At the PET-MAD-S 1.6 (machine-learned potential) level, In2NAs [P3m1] shows a volume of 21 Å³ per atom.
At the PBEsol level, NbYPb2O6 [Fm-3m] shows a volume of 14 Å³ per atom.